Calculated properties

cubic silicon diarsenide | SCAN | theoretical electronic band gap 0.00 eV